Q: What does DD-r2SCANH give for a substitutional S impurity at the F site (site 1 of 3) in NiBiF$_{5}$ (nickel bismuth fluoride) [C2/c, monoclinic] (1 in 20) (remark: not the ground state; doubtful)?
A: The theoretical widest DOS gap near the Fermi level E$_{F}$ is 3.697 eV.

Task: estimate the r2SCAN+SOC result for a neutral Al-on-Ca antisite in Ca$_{3}$AuAl$_{3}$Ge$_{2}$ (calcium gold aluminum germanide) [P31m, trigonal] (27-atom cell).
Answer: electronic density of states near the Fermi level (within about 0.4 eV) 0.224 states/eV per atom

Task: estimate the GGA-PBEsol result for the (10$\bar{1}$0) facet of Ru$_{3}$CuAl$_{2}$ intermetallic [P$\bar{3}$m1, trigonal] (7.3 Å film).
Answer: theoretical band gap 0.00 eV

Task: estimate the HSE result for Au5Ag4Ge [P4/mmm] (remark: doubtful: it includes the strain energy of another functional's geometry).
Answer: ΔH$_{f}$ 0.00 eV/atom

Task: estimate the r2SCAN0 result for a neutral Ga-on-In antisite (site 4 of 4) in In4GaAl2As7 [R3m] (42-atom cell).
Answer: theoretical widest DOS gap near the Fermi level E$_{F}$ 1.575 eV and theoretical E$_{LUMO}$ − E$_{HOMO}$ 1.575 eV

Q: What does r²SCAN give for the (110) facet of K$_{2}$MnHgCl$_{6}$ (potassium manganese mercury chloride) [P$\bar{1}$, triclinic] (3.6 Å film) (remark: not the ground state)?
A: The magnetic moment is 0.50 μB per atom.

Task: estimate the GGA-PBEsol result for a (001) film of ZrAg4 (about 14 Å thick ({110} on the underlying cubic axes)).
Answer: workfunction 3.61 eV

Q: What does GGA-PBEsol give for a substitutional As impurity at the Se site in CdHgSe$_{2}$ (cadmium mercury selenide) [I$\bar{4}$2d, tetragonal] (1 in 16)?
A: The substitution energy E$_{sub}$ is 1.49 eV.

Task: estimate the AM05 result for a slab model of the (001) surface of YFe$_{4}$Sn$_{6}$ intermetallic (about 9 Å thick (on the ordered crystal's own axes), with Ge for the outermost Sn).
Answer: magnetic moment 0.56 μB per atom

Q: What does GGA-PBEsol give for the (110) facet of CrN (chromium nitride) [I4/m, tetragonal] (15.9 Å film)?
A: The surface energy γ is 1.44 J m⁻².

Task: estimate the GGA-PBEsol result for SrCa2Au3 [P4/mmm].
Answer: lowest Γ-point phonon frequency excluding acoustic modes (imaginary reported as negative) 46.49 1/cm

Task: estimate the GGA-PBEsol result for ScPd$_{4}$Ga$_{2}$Al intermetallic [R$\bar{3}$m, rhombohedral] (remark: without LO-TO splitting).
Answer: highest phonon wavenumber at q = 0 (without LO–TO splitting) 316 1/cm

Task: estimate the GGA-PBEsol result for a slab model of the (001) surface of LaSi (lanthanum silicide) (about 12 Å thick, with Zr for the outermost La).
Answer: electronic density of states near the Fermi level (within about 0.2 eV) 1.017 states/eV per atom

Q: What does LAK give for a substitutional Pb impurity at the Ge site in Heusler FeCo$_{2}$Ge (25% Pb)?
A: The electronic density of states near the Fermi level (within about 0.4 eV) is 0.195 states/eV per atom, the spin polarization around the Fermi energy is 51.22 %, the total spin moment m$_{s}$ of the cell is 24 Bohr magnetons and the maximum spin magnetic moment on a single atom is 3.175 Bohr magnetons.

Q: What does r²SCAN give for GaAl$_{3}$As$_{3}$Sb [Pmm2, orthorhombic]?
A: The cell parameter a is 4.105 Å, the lattice parameter b is 4.107 Å and the lattice constant c is 11.59 Å.

Q: What does rVV10 give for the v_Se× defect (next to 3 Hf) in HfTaS2Se2 [P3m1] (24 atoms per supercell, pure elements as reference)?
A: The defect formation energy is 3.36 eV.

Task: estimate the r²SCAN result for a neutral Ti vacancy in Zr2TiAu [P4/mmm] (32-atom cell, from the pure elements).
Answer: defect formation energy 2.64 eV

Task: estimate the HSEsol result for Ti substituting for V in TaVPd6 [P4/mmm] (1 in 4) (remark: doubtful: the average over energy may be far from the value at the Fermi level itself, and can even change the other way).
Answer: spin polarization around the Fermi energy 52.39 %

Q: What does GGA-PBEsol give for SiGeO$_{4}$(010) [Cmmm, orthorhombic] (12.3 Å film)?
A: The E$_{vac}$ − E$_{VBM}$ is 7.82 eV.

Q: What does PET-OMat-S (machine-learned potential) give for Hf2ZrNi2Si3 [C2/m]?
A: The bulk modulus B$_{0}$ is 161 GPa.

Task: estimate the vdW-DF3-opt2 result for Sn$_{2}$Si$_{5}$C$_{4}$Ge$_{3}$ [Cm, monoclinic] (remark: doubtful: it includes the strain energy of another functional's geometry).
Answer: ΔH$_{f}$ 0.35 eV/atom

Task: estimate the GGA-PBEsol result for IrGe [Pnma].
Answer: electronic density of states near the Fermi level (within about 0.2 eV) 0.579 states/eV per atom

Q: What does r2SCAN+D3(BJ) give for a substitutional Se impurity at the Br site in ScIBr [P2$_{1}$/m, monoclinic] (1 in 8)?
A: The substitution energy E$_{sub}$ is -0.46 eV.

Task: estimate the r²SCAN result for a substitutional Cd impurity at the Al site (3-fold site) in Ba$_{2}$Sr$_{3}$Al$_{5}$Sn intermetallic [P$\bar{6}$m2, hexagonal] (1 in 20) (remark: doubtful).
Answer: electronic density of states near the Fermi level (within about 0.4 eV) 0.344 states/eV per atom

Q: What does GGA-PBEsol give for a neutral missing Nb atom (site 4 of 6) in TaNb$_{6}$C$_{3}$N$_{4}$ [Cm, monoclinic] (42-atom cell, from the pure elements)?
A: The defect formation energy is 4.71 eV.

Task: estimate the DFT-LDA result for LiZrAu$_{4}$ intermetallic [F$\bar{4}$3m, cubic].
Answer: theoretical band gap 0.00 eV

Task: estimate the MS2 result for the (10-11) surface of KCaBr3 [R-3] (12.5 Å film).
Answer: E$_{vac}$ − E$_{VBM}$ 6.36 eV

Q: What does r²SCAN give for Co$_{5}$Al$_{6}$ intermetallic [Immm, orthorhombic]?
A: The theoretical density is 5.696 g/cc, the ⟨d$_{NN}$⟩ is 2.423 Å, the cell parameter a is 3.999 Å, the lattice parameter b is 5.559 Å, the lattice constant c is 11.97 Å and the average distance between Al and its 12 nearest neighbours is 2.603 Å.

Q: What does GAM give for K$_{2}$TeSe$_{3}$(001) [P2$_{1}$/c, monoclinic] (18.8 Å film) (remark: doubtful: it includes the strain energy of another functional's geometry)?
A: The surface energy γ is 0.12 J m⁻².

Task: estimate the MS-PBEl result for the (110) facet of HfPdZn$_{2}$ intermetallic [F$\bar{4}$3m, cubic] (6.7 Å film) (remark: doubtful: it includes the strain energy of another functional's geometry).
Answer: surface energy γ 1.53 J m⁻²

Q: What does PET-OMat-S (machine-learned potential) give for Sc$_{5}$Pt$_{4}$Sn intermetallic [P4/mmm, tetragonal]?
A: The G$_{VRH}$ is 34.99 GPa, the Hill-averaged Young's modulus is 94.60 GPa, the C$_{11}$ is 149.2 GPa, the C$_{12}$ is 90.98 GPa, the C$_{13}$ is 84.74 GPa and the C$_{33}$ is 139.5 GPa.

Q: What does vdW-DF give for the (11$\bar{2}$0) facet of Sr$_{2}$IrZn intermetallic [R3m, rhombohedral] (6.5 Å film)?
A: The electronic density of states near the Fermi level (within about 0.2 eV) is 0.679 states/eV per atom.